Simulation summary

Task: estimate the r2SCAN+rVV10 result for polar orthorhombic (Pca21) HfO2 with Lu on 12.5% of the cation sites and compensating vacancies on 3.12% of the O sites (stress-free, one quasi-random Hf28Lu4O62 cell, lowest unconstrained path found for polarization reversal in 32 formula units) (remark: not checked against measurements).
Answer: ΔE_sw (switching barrier) 33.6 meV per formula unit

Task: estimate the r2SCAN+rVV10 result for the HfCl₄ adsorption complex on clean Ni(111) (coverage 1.20 per nm², intact).
Answer: shortest Hf_ads–Ni_surf bond distance 2.28 Å, shortest Cl_ads–Ni_surf bond distance 2.41 Å and largest change in Hf-Cl bond length on adsorption 0.177 Å